We ran DFT-r2SCAN on an O atom (bonded to 1 In and 2 Ga; 2.78 Å from the defect) at interstitial H (charge +1; as a hydroxyl; nearest metals In at 2.6 Å, Ga at 2.7 Å, In at 2.7 Å, In at 2.9 Å and In at 3.0 Å) in amorphous indium gallium zinc oxide with an atomic ratio of In:Ga:Zn = 3:1:1 (remark: such values missed their lab check; a learned potential made the glass) and found that its quadrupole coupling C_Q of ¹⁷O is 2.94 MHz and its field-gradient asymmetry η is 0.33.

When an O atom (bonded to 1 In and 3 Zn at 1.91 to 2.22 Å) (the lower in coupling of 2 such) in amorphous In-Zn-O with In:Zn = 1:5 (melt-quench model no. 4, without defects) is calculated with r2SCAN with semicore states (remark: such values missed their lab check; a learned potential made the glass), the quadrupole coupling C_Q of ¹⁷O is 2.40 MHz.

When an O atom (bonded to 2 Ga and 1 Zn; 3.73 Å from the defect) at an O vacancy with one H 2.5 Å away (charge -1; as H on metal; the missing O was bonded to 2 Ga and 2 Zn; the metals nearest to the vacant site are Zn at 1.6 Å, Ga at 2.1 Å, Ga at 2.2 Å, Zn at 2.4 Å and Ga at 3.6 Å) in amorphous Ga-Zn-O with Ga:Zn = 2:1 is calculated with LAK on r2SCAN geometries (remark: such values missed their lab check; a learned potential made the glass; metals trap two of the electrons; the sign means little, as η is near 1), the quadrupole coupling C_Q of ¹⁷O is -4.22 MHz.

When an O atom (bonded to 3 In and 1 Zn; 3.36 Å from the defect) at an O vacancy holding one H (charge +1; as H on metal; the missing O was bonded to 4 In; nearest metals In at 2.0 Å, In at 2.5 Å, In at 2.6 Å, In at 3.4 Å and In at 4.2 Å) in amorphous In-Ga-Zn oxide (In:Ga:Zn = 10:1:1) is calculated with LAK on r2SCAN geometries (remark: such values missed their lab check; a learned potential made the glass), the quadrupole coupling C_Q of ¹⁷O is 2.64 MHz.

When an O atom (bonded to 1 In and 3 Zn; 2.25 Å from the defect) at an O vacancy holding one H (charge -1; as H on metal; the missing O was bonded to 4 In; nearest metals In at 1.5 Å, In at 2.1 Å, In at 2.2 Å, In at 2.5 Å and Zn at 3.7 Å) in amorphous In-Ga-Zn oxide (In:Ga:Zn = 5:1:6) is calculated with LAK on r2SCAN geometries (remark: such values missed their lab check; a learned potential made the glass; it may ionize in a larger cell; metals trap two of the electrons, and in HSE06 such forms are almost never as stable as charge +1), the quadrupole coupling C_Q of ¹⁷O is -2.02 MHz.

When an O atom (bonded to 3 In and 1 Zn; to 4 In without the defect; 2.92 Å from the defect) at an O vacancy holding two H (charge 0; as two H on metals; the missing O was bonded to 4 In; nearest metals In at 1.9 Å, In at 2.1 Å, In at 2.4 Å, In at 2.6 Å and In at 3.4 Å) in amorphous In-Zn oxide (In:Zn = 2:1) is calculated with LAK on r2SCAN geometries (remark: such values missed their lab check; a learned potential made the glass), the quadrupole coupling C_Q of ¹⁷O is -2.28 MHz.

When an O atom (bonded to 1 In and 2 Ga at 1.84 to 2.24 Å) in amorphous In-Ga-O with In:Ga = 1:5 (melt-quench model no. 3, without defects) is calculated with r2SCAN with semicore states (remark: such values missed their lab check; a learned potential made the glass), the quadrupole coupling C_Q of ¹⁷O is 5.37 MHz.

When an O atom (bonded to 1 In and 3 Zn; 2.93 Å from the defect) at interstitial H (charge -1; as H on metal; nearest metals Zn at 1.8 Å, In at 1.9 Å, In at 2.3 Å, Zn at 2.8 Å and Zn at 3.2 Å) in amorphous In-Zn oxide (In:Zn = 1:2) is calculated with HSE06 on r2SCAN geometries (remark: such values missed their lab check; a learned potential made the glass; usually not the lowest form at this charge; includes a lasting rearrangement of the glass; the sign means little, as η is near 1), the quadrupole coupling C_Q of ¹⁷O is -1.23 MHz.

When an O atom (bonded to 2 In and 1 Ga at 1.81 to 2.13 Å) in amorphous indium gallium zinc oxide with an atomic ratio of In:Ga:Zn = 1:1:2 (melt-quench model no. 7, without defects) is calculated with r2SCAN with semicore states (remark: such values missed their lab check; a learned potential made the glass), the quadrupole coupling C_Q of ¹⁷O is 4.37 MHz.

We ran LAK on r2SCAN geometries on an O atom (bonded to 3 Ga; 3.65 Å from the defect) at an O vacancy holding one H (charge -1; as H on metal; the missing O was bonded to 3 Ga; nearest metals Ga at 1.4 Å, Ga at 1.5 Å, Ga at 2.6 Å, Ga at 2.8 Å and Ga at 3.4 Å) in amorphous Ga2O3 (remark: such values missed their lab check; a learned potential made the glass; the structure isn't a minimum in HSE06; metals trap two of the electrons) and found that its quadrupole coupling C_Q of ¹⁷O is 6.12 MHz.

We ran DFT-r2SCAN on an O atom (bonded to 2 In and 2 Zn; 2.80 Å from the defect) at interstitial H (charge -1; as a hydroxyl; nearest metals In at 2.5 Å, In at 2.5 Å, Zn at 2.5 Å, In at 2.6 Å and In at 2.7 Å) in amorphous indium gallium zinc oxide with an atomic ratio of In:Ga:Zn = 5:1:3 (remark: such values missed their lab check; a learned potential made the glass; it may ionize in a larger cell; metals trap two of the electrons, and in HSE06 such forms are almost never as stable as charge +1; includes a lasting rearrangement of the glass) and found that its quadrupole coupling C_Q of ¹⁷O is 2.85 MHz and its field-gradient asymmetry η is 0.80.

We ran DFT-r2SCAN on an O atom (bonded to 2 In and 2 Ga; 2.39 Å from the defect) at an O vacancy holding one H (charge -1; as H on metal; the missing O was bonded to 3 In and 1 Ga; nearest metals In at 1.9 Å, Ga at 2.1 Å, In at 2.1 Å, In at 2.6 Å and In at 3.3 Å) in amorphous In-Ga-O with In:Ga = 2:1 (remark: such values missed their lab check; a learned potential made the glass; the structure isn't a minimum in HSE06; it may ionize in a larger cell; metals trap two of the electrons, and in HSE06 such forms are almost never as stable as charge +1) and found that its quadrupole coupling C_Q of ¹⁷O is 1.85 MHz and its field-gradient asymmetry η is 0.42.

When an O atom (of a hydroxyl; neighbours Ga at 1.88 Å (which has 4 O), Ga at 1.91 Å (5 O); H at 0.984 Å; 0.98 Å from the defect) at interstitial H (charge +1; as a hydroxyl; nearest metals Ga at 2.6 Å, Ga at 2.6 Å, Ga at 2.7 Å, Ga at 3.1 Å and In at 3.3 Å) in amorphous In-Ga-O with In:Ga = 1:2 is calculated with HSE06 on r2SCAN geometries (remark: such values missed their lab check; a learned potential made the glass; includes a lasting rearrangement of the glass; the sign means little, as η is near 1), the quadrupole coupling C_Q of ¹⁷O is 6.61 MHz and the field-gradient asymmetry η is 0.83.

We ran LAK on r2SCAN geometries on an O atom (bonded to 3 In and 1 Ga at 1.97 to 2.34 Å) in amorphous In-Ga oxide (In:Ga = 3:1) (defect-free, quenched sample 8) (remark: such values missed their lab check; a learned potential made the glass; the sign means little, as η is near 1) and found that its quadrupole coupling C_Q of ¹⁷O is 1.92 MHz.

When an O atom (bonded to 3 Ga; 3.59 Å from the defect) at interstitial H (charge -1; as a hydroxyl; nearest metals Ga at 2.4 Å, Ga at 2.5 Å, Zn at 2.8 Å, Ga at 2.9 Å and Ga at 3.0 Å) in amorphous Ga-Zn-O with Ga:Zn = 5:1 is calculated with HSE06 on r2SCAN geometries (remark: such values missed their lab check; a learned potential made the glass; metals trap two of the electrons; includes a lasting rearrangement of the glass), the quadrupole coupling C_Q of ¹⁷O is 5.84 MHz.

We ran LAK on r2SCAN geometries on an O atom (bonded to 1 Ga and 2 Zn; to 1 Ga and 3 Zn without the defect; 2.63 Å from the defect) at an O vacancy holding two H (charge +2; as one H on metal and a hydroxyl; the missing O was bonded to 1 Ga and 3 Zn; nearest metals Zn at 1.8 Å, Zn at 1.9 Å, Ga at 2.2 Å, Zn at 2.9 Å and Ga at 3.3 Å) in amorphous indium gallium zinc oxide with an atomic ratio of In:Ga:Zn = 1:3:2 (remark: such values missed their lab check; a learned potential made the glass) and found that its quadrupole coupling C_Q of ¹⁷O is 4.50 MHz.

When an O atom (bonded to 3 Ga and 1 Zn; to 2 Ga and 1 Zn without the defect; 3.54 Å from the defect) at an O vacancy holding one H (charge -1; as H on metal; the missing O was bonded to 1 Ga and 3 Zn; nearest metals Zn at 1.7 Å, Zn at 1.9 Å, Ga at 2.2 Å, Zn at 2.6 Å and Ga at 3.2 Å) in amorphous Ga-Zn-O with Ga:Zn = 1:1 is calculated with HSE06 on r2SCAN geometries (remark: such values missed their lab check; a learned potential made the glass; metals trap two of the electrons), the quadrupole coupling C_Q of ¹⁷O is 3.00 MHz.

When an O atom (bonded to 1 Ga and 2 Zn at 1.82 to 1.96 Å) in amorphous indium gallium zinc oxide with an atomic ratio of In:Ga:Zn = 1:1:4 (melt-quench model no. 6, without defects) is calculated with r2SCAN with semicore states (remark: such values missed their lab check; a learned potential made the glass), the quadrupole coupling C_Q of ¹⁷O is 4.39 MHz.

When an O atom (bonded to 1 In and 2 Ga; 2.83 Å from the defect) at an O vacancy holding one H (charge -1; as H on metal; the missing O was bonded to 1 In, 1 Ga and 2 Zn; nearest metals Zn at 1.9 Å, Zn at 2.0 Å, Ga at 2.2 Å, In at 2.2 Å and Ga at 3.4 Å) in amorphous In-Ga-Zn oxide (In:Ga:Zn = 1:4:1) is calculated with DFT-r2SCAN (remark: such values missed their lab check; a learned potential made the glass; metals trap two of the electrons, and in HSE06 such forms are almost never as stable as charge +1; includes a lasting rearrangement of the glass), the quadrupole coupling C_Q of ¹⁷O is 5.52 MHz and the field-gradient asymmetry η is 0.36.

When an O atom (bonded to 2 In and 1 Ga; to 1 In and 2 Ga without the defect; 2.51 Å from the defect) at an O vacancy with one H 3.0 Å away (charge +1; as H on metal; the missing O was bonded to 2 In and 2 Ga; the metals nearest to the vacant site are In at 2.2 Å, Ga at 2.4 Å, Ga at 2.4 Å, In at 2.8 Å and Ga at 3.4 Å) in amorphous In-Ga oxide (In:Ga = 1:1) is calculated with DFT-r2SCAN (remark: such values missed their lab check; a learned potential made the glass), the quadrupole coupling C_Q of ¹⁷O is 4.41 MHz and the field-gradient asymmetry η is 0.25.

We ran HSE06 on r2SCAN geometries on an O atom (bonded to 4 In; 3.44 Å from the defect) at an O vacancy holding two H (charge +2; as one H on metal and a hydroxyl; the missing O was bonded to 4 In; nearest metals In at 2.1 Å, In at 2.1 Å, In at 2.4 Å, In at 2.6 Å and In at 3.5 Å) in amorphous In2O3 (remark: such values missed their lab check; a learned potential made the glass) and found that its quadrupole coupling C_Q of ¹⁷O is 1.31 MHz.

When an O atom (bonded to 4 Zn at 1.89 to 2.34 Å) in amorphous Ga-Zn-O with Ga:Zn = 1:5 (melt-quench model no. 3, without defects) is calculated with LAK on r2SCAN geometries (remark: such values missed their lab check; a learned potential made the glass), the quadrupole coupling C_Q of ¹⁷O is 2.08 MHz.

We ran LAK on r2SCAN geometries on an O atom (bonded to 4 In; 2.82 Å from the defect) at an O vacancy holding one H (charge -1; as H on metal; the missing O was bonded to 3 In; nearest metals In at 1.8 Å, In at 2.1 Å, In at 2.4 Å, In at 3.4 Å and In at 3.6 Å) in amorphous In-Zn-O with In:Zn = 5:1 (remark: such values missed their lab check; a learned potential made the glass; it may ionize in a larger cell; metals trap two of the electrons, and in HSE06 such forms are almost never as stable as charge +1) and found that its quadrupole coupling C_Q of ¹⁷O is 1.97 MHz.

We ran r2SCAN with semicore states on an O atom (bonded to 3 In at 2.08 to 2.13 Å) in amorphous In-Ga-Zn oxide (In:Ga:Zn = 4:1:1) (defect-free, quenched sample 7) (remark: such values missed their lab check; a learned potential made the glass) and found that its quadrupole coupling C_Q of ¹⁷O is 5.86 MHz.